[PBEsol on r2SCAN+rVV10 geometries] orthorhombic (Pca2_1) Hf0.5Zr0.5O2(001) ferroelectric capacitor with Cu(110) electrodes at zero bias, 8 cation layers thick, ordered alloy, fcc Cu strained to match the film, abrupt interfaces, single domain, polarization relative to cubic fluorite (remark: not checked against measurements): electric field in the film perpendicular to the interfaces (positive in the polarisation direction) = 0.6 MV/cm
[TASK on r2SCAN+rVV10 geometries] short-circuited thin-film capacitor of (001)-oriented P4mm PbTiO3 contacted by the RuO2 planes of two SrRuO3(001) electrodes, monodomain ferroelectric of 13 cation planes with PbO terminations, cubic-perovskite-type SrRuO3 epitaxially strained to it, atomically sharp interfaces (remark: not checked against measurements; a band edge is near the Fermi level in r2SCAN+rVV10, so carriers may spill into the film): electric field in the film perpendicular to the interfaces (positive in the polarisation direction) = -5.0 MV/cm
[RPBE on r2SCAN+rVV10 geometries] a shorted capacitor of polar (Pca21) Hf0.5Zr0.5O2 (001) between Mo(110) electrodes, 8 cation planes thick, ordered alloy, bcc Mo strained to fit the film, abrupt single-domain model, polarization counted from cubic fluorite, with 1/2 N added for each outermost cation at its top interface, polarized toward the top interface (remark: not checked against measurements): electric field in the film perpendicular to the interfaces (positive in the polarisation direction) = -0.3 MV/cm
[LDA on r2SCAN+rVV10 geometries] orthorhombic (Pca2_1) Hf0.5Zr0.5O2(001) ferroelectric capacitor with W(110) electrodes at zero bias, 8-cation-layer monodomain ordered-alloy film, abrupt interfaces, body-centered cubic tungsten strained to match, cubic fluorite as the polarization reference (remark: not checked against measurements): electric field in the film perpendicular to the interfaces (positive in the polarisation direction) = 1.3 MV/cm
[RPBE on r2SCAN+rVV10 geometries] wurtzite AlN(0001) sandwiched between short-circuited B-terminated TiB2(0001) electrodes, film thickness 8 cation planes, AlB2-structured TiB2 strained in-plane to match the film, atomically sharp interfaces, single-domain state (remark: not checked against measurements): electric field in the film perpendicular to the interfaces (positive in the polarisation direction) = 6.8 MV/cm
[RPBE on r2SCAN+rVV10 geometries] wurtzite Al0.67Sc0.33N(0001) film sandwiched between Al-terminated RhAl(001) electrodes under short-circuit conditions, 8 cation monolayers, alloy ordered with zigzag chains of the minor cation, misfit taken up by straining the CsCl-type RhAl, atomically abrupt interfaces, no domain walls (remark: not checked against measurements; the electrode is strained by up to 5.3%): electric field in the film perpendicular to the interfaces (positive in the polarisation direction) = 5.9 MV/cm
[TASK on r2SCAN+rVV10 geometries] a shorted capacitor of wurtzite Al0.67Sc0.33N (0001) between Au(111) electrodes, 8 cation planes thick, ordered alloy with zigzag chains of the rarer cation, fcc Au strained to fit the film, abrupt single-domain model (remark: not checked against measurements; an electrode reconstructed): electric field in the film perpendicular to the interfaces (positive in the polarisation direction) = -5.0 MV/cm
[LDA on r2SCAN+rVV10 geometries] short-circuited Pt(001)/PbTiO3(001)/Pt(001) capacitor with a tetragonal P4mm film, 25 cation planes thick, ending in TiO2, fcc Pt strained to fit the film, abrupt single-domain model (remark: not checked against measurements; a band edge may be pinned at the Fermi level): electric field in the film perpendicular to the interfaces (positive in the polarisation direction) = -0.9 MV/cm
[LDA on r2SCAN+rVV10 geometries] a shorted capacitor of wurtzite Al0.67Sc0.33N (0001) between Al(111) electrodes, 8 cation planes thick, ordered alloy with zigzag chains of the rarer cation, fcc Al strained to fit the film, abrupt single-domain model, with 1 N added for each outermost cation at its top interface, polarized toward the top interface (remark: not checked against measurements; an electrode reconstructed; a band edge is near the Fermi level in r2SCAN+rVV10, so carriers may spill into the film): electric field in the film perpendicular to the interfaces (positive in the polarisation direction) = -3.6 MV/cm
[PBEsol on r2SCAN+rVV10 geometries] orthorhombic (Pca2_1) HfO2(001) ferroelectric capacitor with Hf(0001) electrodes at zero bias, monodomain layer 8 cation planes thick, abrupt junctions, hcp Hf strained to be commensurate with it, P taken as the difference from cubic fluorite (remark: not checked against measurements; the electrode is strained by up to 5.6%): electric field in the film perpendicular to the interfaces (positive in the polarisation direction) = 2.3 MV/cm
[LDA on r2SCAN+rVV10 geometries] short-circuited Pt(001)/BaTiO3(001)/Pt(001) capacitor with a tetragonal P4mm film, 21 cation planes thick, ending in BaO, fcc Pt strained to fit the film, abrupt single-domain model (remark: not checked against measurements): electric field in the film perpendicular to the interfaces (positive in the polarisation direction) = 0.9 MV/cm
[TASK on r2SCAN+rVV10 geometries] a shorted capacitor of tetragonal (P4mm) KNbO3 (001) between TiC(001) electrodes, 17 cation planes thick, ending in NbO2, rock-salt TiC strained to fit the film, abrupt single-domain model (remark: not checked against measurements; the electrode is strained by up to 8.1%; sensitive to the k-mesh; carriers spilled into the film in r2SCAN+rVV10, so barriers and fields reflect a pinned band edge, not the interface): electric field in the film perpendicular to the interfaces (positive in the polarisation direction) = -1.2 MV/cm
[PBEsol on r2SCAN+rVV10 geometries] wurtzite ZnO(0001) film sandwiched between O-terminated RuO2(101) electrodes under short-circuit conditions, 8 cation planes thick, rutile RuO2 strained to fit the film, abrupt single-domain model (remark: not checked against measurements; carriers spilled into the film in r2SCAN+rVV10, so barriers and fields reflect a pinned band edge, not the interface): electric field in the film perpendicular to the interfaces (positive in the polarisation direction) = -5.9 MV/cm
[LDA on r2SCAN+rVV10 geometries] orthorhombic (Pca2_1) Hf0.5Zr0.5O2(111) ferroelectric capacitor with Ru(0001) electrodes at zero bias, 6 cation planes thick, ordered alloy, hcp Ru strained to fit the film, abrupt single-domain model, polarization counted from cubic fluorite, with 1/4 O removed for each outermost cation at its top interface, polarized toward the top interface (remark: not checked against measurements): electric field in the film perpendicular to the interfaces (positive in the polarisation direction) = 0.4 MV/cm
[TASK on r2SCAN+rVV10 geometries] short-circuited Al(001)/BaTiO3(001)/Al(001) capacitor with a tetragonal P4mm film, 17 cation planes thick, ending in TiO2, fcc Al strained to fit the film, abrupt single-domain model (remark: not checked against measurements; carriers spilled into the film in r2SCAN+rVV10, so barriers and fields reflect a pinned band edge, not the interface): electric field in the film perpendicular to the interfaces (positive in the polarisation direction) = 0.0 MV/cm
[RPBE on r2SCAN+rVV10 geometries] wurtzite GaN(0001) slab between two RhAl(110) contacts held at equal potential, film thickness 8 cation planes, CsCl-structured RhAl strained in-plane to match the film, atomically sharp interfaces, single-domain state (remark: not checked against measurements; the electrode is strained by up to 7.4%): electric field in the film perpendicular to the interfaces (positive in the polarisation direction) = 3.8 MV/cm